DFT results

At the r2SCAN+rVV10 level, a full inhibitor layer of isopropanol (bound by iPrOH → C3H7O* + ½ H2) on clean (0001) facet of Ru (1.57 nm² cell, 3.8 molecules per nm²) (remark: this method missed its lab check on layers' densities and losses) shows a mean ΔE_r per molecule of -1.13 eV and a reaction energy for reinstating the most weakly bound molecule in the layer of -0.89 eV. At the ωB97M-V//r2SCAN+rVV10 level, a full inhibitor layer of (tert-butyl)(dimethylamino)dimethylsilane (bound by SiMe2(tBu)(NMe2) + H* → SiC6H15* + C2H7N) on amorphous SiO2 with 4.1 OH per nm² (1.45 nm² cell, 2.1 molecules per nm²) (remark: r2SCAN+rVV10 missed its lab check on layers' densities and losses; one patch of a glass that a learned potential made; the slab has a lower form) shows a mean ΔE_r per molecule of -1.05 eV and a reaction energy for reinstating the most weakly bound molecule in the layer of -0.86 eV. At the HSE06-D3(BJ)//r2SCAN+rVV10 level, a full inhibitor layer of ethanol (bound by EtOH + OH* → C2H5O* + H2O) on amorphous HfO2 with 6.7 OH per nm² (1.19 nm² cell, 5.9 molecules per nm²) (remark: r2SCAN+rVV10 missed its lab check on layers' densities and losses; one patch of a glass that a learned potential made) shows a mean ΔE_r per molecule of -0.15 eV and a reaction energy for reinstating the most weakly bound molecule in the layer of 0.02 eV. At the r2SCAN+rVV10 level, a full inhibitor layer of trimethoxy(phenyl)silane (bound by SiPh(OMe)3 + H* → SiC8H11O2* + CH4O) on amorphous Al2O3 with 7.2 OH per nm² (1.11 nm² cell, 2.7 molecules per nm²) (remark: this method missed its lab check on layers' densities and losses; one patch of a glass that a learned potential made; sensitive to the site; the full layer is bonded otherwise than a lone molecule; the slab has a lower form) shows a mean ΔE_r per molecule of -0.86 eV and a reaction energy for reinstating the most weakly bound molecule in the layer of -0.73 eV. At the RPBE//r2SCAN+rVV10 level, a full inhibitor layer of butanethiol (bound by BuSH → C4H9S* + ½ H2) on bare Cu(110) (1.08 nm² cell, 5.6 molecules per nm²) (remark: r2SCAN+rVV10 missed its lab check on layers' densities and losses) shows a mean ΔE_r per molecule of -0.25 eV and a reaction energy for reinstating the most weakly bound molecule in the layer of 0.03 eV.